* CsCoBr3 [P63/mmc]: a test of r2SCAN+U+rVV10's magnetic order (no splitting calculated) average altermagnetic spin splitting (HSE06) 0.000 eV
* AuLaSi [P-6m2, No. 187]: r2SCAN meta-GGA (remark: the magnetic order is undecided) magnetization M 0.06 μB/atom